When NaLiUCl6 in P-31c is calculated with r²SCAN+U, the site moments (U) is 1.89 μB.